crystal	space group	functional	density of states N(E) averaged over approximately E$_F$ ± 0.2 eV [states/eV per atom]	avg. Fermi velocity v$_F$ [10⁵ m/s]
TiWCB	R3m	WC	0.370	4.506